Computed values

Within PBE0-D3(BJ), the gas-phase reaction Fe(thd)2 → Fe(thd) + thd (thd: 2,2,6,6-tetramethyl-3,5-heptanedionato) (remark: not checked against measurements; a ground state's spin is unsure) is found to have a bond dissociation enthalpy (BDE) at 298 K of 474.6 kJ/mol and an entropy of reaction at 298 K and 1 bar of 232 J/(mol K).
the CH₂CH* + O* → C₂H₂* + OH* step on the (111) surface of Pt was studied in harmonic transition-state theory on RPBE//rev-vdW-DF2, where its log10 of the forward rate coefficient in s⁻¹ per surface site at 200 °C, for unit coverages of the reactants equals 1.5, its log10 of the forward rate coefficient in s⁻¹ per surface site at 300 °C, for unit coverages of the reactants equals 3.6, its log10 of the forward rate coefficient in s⁻¹ per surface site at 400 °C, for unit coverages of the reactants equals 5.0 and its log10 of the reverse rate constant in s⁻¹ at 300 °C, per site at unit coverages equals 3.2.
the gas-phase dissociation TaEt⁻ → Ta⁻ + C2H5 was studied in ωB97M-V//ωB97X-D3(BJ) (remark: not checked against measurements; an atom's spin-orbit lowering may be too small), where its E_diss at 0 K equals 2.95 eV.
Within harmonic transition-state theory on RPBE//rev-vdW-DF2, the reaction Ru(cymene)(tmm)* → Ru(cymene)* + tmm* on Ru(0001) precovered with 10.1 H per nm² (1.59 nm² cell, cymene: p-cymene, tmm: trimethylenemethane) (remark: the search may have missed a lower arrangement of the layer; the path may rise further; only an estimate, as no saddle converged; may be too fast, as any rise to the separated fragments isn't counted; the reactant is unbound in this method, so this means little) is found to have a log10 k_fwd (s⁻¹) at 200 °C of 13.0, a log10 k_fwd (s⁻¹) at 300 °C of 13.1 and a log10 k_fwd (s⁻¹) at 400 °C of 13.1.
V_Ta at the (112) CTB (coherent twin boundary) in tantalum (Ta) (Im3̄m) (after shear displacement parallel to the boundary plane, starting from the ideal structure) was studied in RPBE on r2SCAN geometries (remark: not checked against measurements; the reference site may not be converged; may be too low, as whole planes slid), where its segregation energy at the site closest to the fault plane (negative = bound) equals -0.008 eV and its minimum segregation energy among sites near the fault, negative if attractive equals -0.372 eV.
Within HSE06, a Ga dangling bond (backed by three N) with added H near the interface of SiO2 on the polar faces of GaN (depth 0.7 Å in the GaN, Ga-polar (0001) face against SiO₂, interface 1) (remark: one site in one model; a lower structure may be missing; the passivant doesn't stay bonded at the defect; the defect moves or rebonds away from this site; its depth differs with its charge; not checked against measurements) is found to have a binding energy (positive if bound) relative to interstitial H 4.8 Å into the GaN (Fermi level at the VBM of GaN) of 0.59 eV and a binding energy (positive if bound) relative to interstitial H 4.8 Å into the GaN (Fermi level at mid-gap of GaN) of 0.59 eV.
The (211) surface of magnesium oxide (MgO) (Fm3̄m) (15.4 Å thick slab, stepped cut, 5.93 × 7.27 Å surface cell) was studied in r2SCAN (remark: on a k-mesh that may miss the band edges), where its calculated slab band gap including surface states equals 3.21 eV.
Within RPBE, titanium nitride (TiN) (Fm3̄m) (constant hydrostatic P = −2 GPa, (110)[11̄0] shear, other σ_ij relaxed, stress and strain referenced to the state under P alone) (remark: past the first instability in r2SCAN) is found to have a true shear stress τ at γ = 14% of 22.6 GPa, a true shear stress τ at γ = 17.5% of 24.0 GPa, a true shear stress τ at γ = 19% of 24.1 GPa, a true shear stress τ at γ = 21% of 23.9 GPa and a true shear stress τ at γ = 24.5% of 23.0 GPa.
the gas-phase protolysis Ru(C2H5)Cp(CO)2 + HN(CH3)2 → Ru(N(CH3)2)Cp(CO)2 + C2H6 was studied in PW6B95-D3(BJ)//ωB97X-D3(BJ) (remark: the same calculation in ωB97M-V missed its lab check on transition metals' reaction enthalpies), where its ΔH_rxn at 298 K equals 14.4 kJ/mol.
The reaction Si-C + HF → Si-F + H-C of one molecule with one Si-C bond in hydrogen-free a-SiOC containing 9 at.% carbon (Si₄₂C₁₀O₆₄ cell) (cleavage of one 2.05 Å bond chosen for a low-lying transition state, between an attacked Si bonded to 2 O and 2 C and a leaving C bonded to 4 Si at 100°, 101° and 113° to the cleaved bond) was studied in r2SCAN+rVV10 (remark: the glass is a bond-switching model), where its zero-point shift in the energy of the molecular precursor state at the bond (free gas and empty glass as reference) equals 0.07 eV, its zero-point energy correction to the transition-state energy relative to the free gas and the empty glass equals 0.02 eV and its zero-point energy correction to the reaction energy (relative to the free gas and the empty glass) equals 0.14 eV.
Within r2SCAN+rVV10//rev-vdW-DF2, an atomic Mo adlayer on molybdenum (111) (1.2 nm² of surface per periodic cell) (remark: not checked against measurements) is found to have a mean formation energy per adsorbate under Mo-rich conditions (μ_Mo of the bulk solid) at 0.8 nm⁻² of 0.24 eV, a mean formation energy per adsorbate under Mo-rich conditions (μ_Mo of the bulk solid) at 5.8 nm⁻² of 0.00 eV and a mean formation energy per adsorbate under Mo-rich conditions (μ_Mo of the bulk solid) at 17.5 nm⁻² of 0.02 eV.
CsCl-type MgRh (Pm3̄m) was studied in r2SCAN + spin-orbit coupling + Boltzmann transport (remark: the same calculation in r2SCAN missed its lab check), where its EMFP at 295 K (ρλ product / phonon-limited resistivity) equals 17.7 nm and its current-weighted electron mean free path at 295 K equals 18.2 nm.
Within RPBE, the B1/fcc heterointerface with ZrN(001) ∥ Cu(111) (layers bottom-up, 8:15 surface cells, max. strain 1.3%, close-packed directions parallel) (remark: the same calculation in r2SCAN missed its lab check; an idealized interface) is found to have a work of adhesion between ZrN (bottom) and Cu (top) of 0.95 J m-2.
Within PBEsol ΔSCF on r2SCAN+rVV10 geometries, a Br atom (bonded to Si of the surface) of reacted SiBr4 (split into Br3Si (on Si) and Br (on Si)) on adsorbate-free Si(100) with buckled Si-Si dimers in a p(2×2) arrangement (surface coverage 0.85 nm⁻²) (remark: not checked against measurements; other products may be lower) is found to have a Br 3d5/2 core-level shift (CLS) from the line of Br bound to Si in gas-phase SiBr₄ of -2.40 eV.
A B atom (in B2H6; bonded to 3 H, and to O of the surface) of reacted B2H6 (rearranged) on hydroxylated m-ZrO₂(1̄11) at a bridging OH coverage of 4.5 nm⁻² (surface coverage 0.75 nm⁻²) was studied in HSE06 ΔSCF on r2SCAN+rVV10 geometries (remark: its lab check passed, but had no case like this; other products may be lower), where its B 1s XPS peak position on a binding-energy scale zeroed at the adsorbate-free surface's vacuum level and calibrated with one measured line equals 195.09 eV.
Within harmonic transition-state theory on r2SCAN+rVV10//rev-vdW-DF2, the conversion of surface-bound AlH(N(CH₃)₃) to surface-bound Al(N(CH₃)₃) plus one H adatom on the aluminum/cobalt-terminated (110) face of CoAl (remark: the same calculation in rev-vdW-DF2 missed its lab check on barriers; the slab's lower magnetic state isn't used) is found to have a log10 k_fwd (s⁻¹) at 200 °C of 13.0, a log10 k_fwd (s⁻¹) at 300 °C of 13.0, a log10 k_fwd (s⁻¹) at 400 °C of 13.1 and a log10 of the reverse rate constant in s⁻¹ at 300 °C, per site at unit coverages of 10.8.
Within B2GP-PLYP-D3(BJ)//ωB97X-D3(BJ), the gas-phase dissociative electron attachment e⁻ + SiH2 → SiH⁻ + H (remark: not checked against measurements) is found to have a thermodynamic threshold energy at 0 K of 2.00 eV.
Ni(CH3CH(CH2)NC(CH3)NCH(CH3)CH3) adsorbed on Al/Ni-terminated NiAl(110) was studied in rev-vdW-DF2, where its net Bader charge of the adsorbate equals -1.53 e, its change in work function due to adsorption of one adsorbate per 1.64 nm² equals -1.02 eV and its largest harmonic frequency of the adsorbed species equals 3099 cm^-1.
Within r2SCAN+rVV10//rev-vdW-DF2, SiH3CH3 adsorbed on Si-terminated CoSi2(111) (remark: the same calculation in rev-vdW-DF2 missed its lab check) is found to have a ΔE_ads (negative for stable adsorption) of -0.28 eV and a formation energy referenced to gas-phase CH₄, SiH₄ and H₂ of -0.02 eV.
Within rev-vdW-DF2//r2SCAN+rVV10, the reaction SiH4(g) + Cl* → H* + SiH3Cl(g) (exchange with a surface group; the two bonds swap partners) at a surface Sn atom next to Ge on Ge(001)-(2×1):Cl (cell cross-section 2.56 nm² parallel to the surface) (remark: not checked against measurements) is found to have a precursor-state adsorption energy before reaction (negative = bound) of -0.15 eV, a reaction energy with both reactants and products at infinite separation of -0.03 eV, a reaction energy ΔE, separated reactants → adsorbed products (before desorption) of -0.08 eV and a desorption energy of the volatile product of 0.04 eV.
TiCl4 adsorbed on a full inhibitor layer of aniline (bound by aniline + OH* → C6H6N* + H2O; 2.7 per nm²), less one molecule per cell, on amorphous TiO2 with 4.1 OH per nm² (1.46 nm² cell, gas at 10 Pa) was studied in transition-state theory on HSE06-D3(BJ)//r2SCAN+rVV10 (remark: not checked against measurements; one patch of a glass that a learned potential made; with estimated vibrations), where its log10 of the equilibrium site occupancy (fraction of sites) by the intact molecule at 250 °C, neglecting reactions equals 0.0.
Within r2SCAN+rVV10, zb-AlN:Si with Si on 6.25% of cation sites and compensating cation vacancies on 2.08% (0 GPa, Al₄₄Si₃N₄₈ quasirandom supercell, single configuration) is found to have an effective coordination number of Al of 4.0, a mean bond length of aluminum atoms of 1.886 Å, an effective coordination number of Si of 3.9, a mean bond length of silicon atoms of 1.765 Å, an effective coordination number of N of 3.9 and a mean bond length of nitrogen atoms of 1.876 Å.
A platinum substitutional on aluminum in CuAu-I AlAs₂Ga (ordered alloy, under the most favorable growth conditions for the defect, Δμ_Pt = -1.24 eV and Δμ_Al = -0.98 eV relative to the elemental phases) was studied in r2SCAN with HSE06 band edges (remark: not checked against measurements), where its ΔE_f(q = +2) with the Fermi energy at the VBM equals 2.19 eV, its ΔE_f(q = +1) with the Fermi energy at the VBM equals 2.29 eV, its ΔE_f(q = 0) with the Fermi energy at the VBM equals 2.74 eV, its ΔE_f(q = -1) with the Fermi energy at the VBM equals 3.63 eV, its ΔE_f(q = -2) with the Fermi energy at the VBM equals 5.19 eV and its ΔE_f(q = -3) with the Fermi energy at the VBM equals 7.17 eV.
Within PBEsol on HSE06 geometries, an iron substitutional on gallium in monoclinic gallium oxide (0 charge state, spin-5/2, at the Ga site with 6 O neighbors at an average distance of 2.00 Å, near-Cs symmetry) is found to have a total spin population on the Fe atoms of 4.06 electrons, a total spin population on the Ga atoms of 0.07 electrons and a total spin population on the O atoms of 0.88 electrons.